Simulation summary

Compound, Space group, System, Method, Remark, Formation energy [eV/atom]
Ga3InP2Sb2, P3m1, -, PET-OMat-S (machine-learned potential), -, -0.18
Ga2CaS3Se, P1, -, HSE06, -, -1.19
CaSrO2, P4/nmm, superlattice period 4 + 4, revTPSS, -, -2.86
Zr3GeO8, P-43m, -, r2SCAN, -, -3.28
TlCaSCl, R3m, -, r2SCAN+rVV10+SOC, -, -1.82
HfZn6O8, Fm-3m, -, optPBE-vdW, -, -1.83
Au3Na2KSbAs, R3m, -, MS2, doubtful: it includes the strain energy of another functional's geometry, -0.39
TaTiC2, Pmmn, -, MACE-MPA-0 (machine-learned potential), -, -0.83
MnScAgCl6, P312, -, r2SCAN+rVV10, -, -1.83
Mo5Ta, Cmmm, -, PET-OMat-S (machine-learned potential), -, -0.08
Li3PSe4, P-43m, -, PBEsol, -, -0.75
SrMgGa4, P-6m2, -, PBEsol, -, -0.36